Simulation summary

Calculations on a pair made of an In-on-Hf substitution and H at an interstitial site (In_Hf–H_i) in monoclinic HfO2 (charge -1, spin 1/2, about C1 symmetry, nucleus: O with 4 Hf at 2.12 to 2.28 Å, 2.14 Å from the atom with the most spin) with r2SCAN on HSE06 geometries (remark: this charge is never the stable one; the sign means little, as η is near 1) yield a ¹⁷O NQCC of -0.35 MHz. Calculations on a pair made of a C-on-O substitution and a C-on-O substitution (C_O–C_O) in alpha-Al2O3 (space group R-3c) (charge 0, spin 1, about C1 symmetry, nucleus: O with 4 Al at 1.83 to 2.06 Å, 3.48 Å from the atom with the most spin) with r2SCAN on HSE06 geometries yield a ¹⁷O NQCC of 1.93 MHz and a N↑ − N↓ in the atom's Voronoi cell of 0.025 electrons. With DD-PBE0 on HSE06 geometries, we obtain for a pair made of a Mg-on-Hf substitution and a Ta-on-Hf substitution (Mg_Hf–Ta_Hf) in ordered Hf0.5Zr0.5O2 (space group Pc) (polar orthorhombic phase, Hf and Zr in alternate (001) planes, charge -2, spin 1/2, about C1 symmetry, nucleus: O with 1 Ta at 2.01 Å and 2 Zr at 2.07 to 2.15 Å, 2.01 Å from the atom with the most spin) (remark: the sign means little, as η is near 1) a ¹⁷O NQCC of 1.14 MHz. Calculations on a pair made of a S-on-O substitution and a Si-site vacancy (S_O–V_Si) in alpha-quartz SiO2 (charge +1, spin 1/2, about C1 symmetry, nucleus: O with 1 Si at 1.59 Å, 2.07 Å from the atom with the most spin) with DD-PBE0 on HSE06 geometries (remark: this charge is never the stable one; the sign means little, as η is near 1) yield a ¹⁷O NQCC of -5.36 MHz. With r2SCAN on HSE06 geometries, we obtain for a pair made of a Ge-on-Zr substitution and a La-on-Zr substitution (Ge_Zr–La_Zr) in monoclinic ZrO2 (charge 0, spin 1/2, about C1 symmetry, nucleus: O with 3 Zr at 2.05 to 2.17 Å, 2.7 Å from the atom with the most spin) (remark: a lower, rearranged state exists) a ¹⁷O NQCC of -0.49 MHz and a N↑ − N↓ in the atom's Voronoi cell of 0.022 electrons. With r2SCAN on HSE06 geometries, we obtain for a pair made of a Ti-on-Mg substitution and H at an interstitial site (Ti_Mg–H_i) in rocksalt MgO (charge 0, spin 1/2, about Cs symmetry, nucleus: O with 1 H at 2.01 Å, 5 Mg at 2.01 to 2.26 Å and 1 Ti at 2.15 Å, 2.15 Å from the atom with the most spin, mean of 2 alike) a ¹⁷O NQCC of 1.72 MHz and a N↑ − N↓ in the atom's Voronoi cell of 0.012 electrons. With r2SCAN on HSE06 geometries, we obtain for a pair made of a Ca-on-Ga substitution and a Ge-on-Ga substitution (Ca_Ga–Ge_Ga) in beta-Ga2O3 (charge +1, spin 1/2, on the Ga site with 4 O at a mean 1.84 Å and the Ga site with 6 O at a mean 2.00 Å, about C1 symmetry, nucleus: O with 3 Ga at 1.84 to 1.96 Å, 2.81 Å from the atom with the most spin) a ¹⁷O NQCC of 3.55 MHz and a N↑ − N↓ in the atom's Voronoi cell of 0.090 electrons. Calculations on a Fe-on-Hf substitution (Fe_Hf) in zircon-type HfSiO4 (charge 0, spin 3, about C1 symmetry, nucleus: O with 1 Si at 1.64 Å, 1 Fe at 2.11 Å and 1 Hf at 2.24 Å, 2.11 Å from the atom with the most spin) with r2SCAN on HSE06 geometries (remark: the ground state is unsure) yield a ¹⁷O NQCC of 3.83 MHz and a N↑ − N↓ in the atom's Voronoi cell of 0.105 electrons. With r2SCAN on HSE06 geometries, we obtain for a Rh-on-Ge substitution (Rh_Ge) in argutite (GeO2) (charge 0, spin 1/2, about D2h symmetry, nucleus: O with 3 Ge at 1.87 to 1.92 Å, 3.46 Å from the atom with the most spin, mean of 4 alike) a ¹⁷O NQCC of 7.77 MHz and a N↑ − N↓ in the atom's Voronoi cell of 0.002 electrons. With DD-PBE0 on HSE06 geometries, we obtain for Ge on Y's site next to Zr on Y's site in cubic Y2O3 (space group Ia-3) (charge +1, spin 1/2, on the Y site with 6 O at a mean 2.28 Å and the Y site with 6 O at a mean 2.28 Å, about C1 symmetry, nucleus: O with 1 Zr at 2.00 Å and 2 Y at 2.21 to 2.30 Å, 3.04 Å from the atom with the most spin) (remark: this charge is never the stable one; the sign means little, as η is near 1) a ¹⁷O NQCC of -0.97 MHz. With r2SCAN on HSE06 geometries, we obtain for a pair made of an Al-on-Ti substitution and a F-on-O substitution (Al_Ti–F_O) in antiferrodistortive TiSrO3 (charge +1, spin 1/2, on the O site with 4 Sr and 2 Ti at a mean 2.49 Å, about C1 symmetry, nucleus: O with 1 Al at 1.87 Å, 1 Ti at 2.18 Å and 3 Sr at 2.72 to 2.82 Å, with the most spin, mean of 2 alike) (remark: some of the distortion may be the host's own) a ¹⁷O NQCC of -6.75 MHz and a N↑ − N↓ in the atom's Voronoi cell of 0.414 electrons.